DFT results

Si on Al's site next to a vacancy of Al in wurtzite AlN [P63mc] (charge 0, spin 1, about C1 symmetry, nucleus: Al with 4 N at 1.87 to 1.90 Å, 1.87 Å from the atom with the most spin) was studied in r²SCAN on HSE06 geometries, where its e²qQ/h of ²⁷Al equals 2.93 MHz and its site spin magnetisation (Voronoi-cell integration) equals -0.002 electrons.